{"compound": "rhombohedral ordered K₀.₅Li₀.₅BiO₃", "space_group": "R32", "system": "[11̄00] axis strained uniaxially by -3%", "method": "PBEsol", "V/N [Å^3/atom]": 13}
{"compound": "cubic thallium chloride", "space_group": "Fm3̄m", "system": "[001] axis strained uniaxially by +2.25%", "method": "PET-OMAD-S (machine-learned potential)", "total energy per atom referenced to zero strain [meV per atom]": 2.123, "uniaxial stress σ (positive in tension) [GPa]": 0.904}
{"compound": "rhombohedral Ti₈C₅", "space_group": "R3̄m", "system": "biaxial ε∥ = -2.4%, (0001) plane", "method": "PBE", "V/N [Å^3/atom]": 12}
{"compound": "monoclinic PbS₂O₅", "space_group": "P2₁/c", "method": "PBE+rVV10L", "remark": "doubtful", "me* [m_0]": 1.74}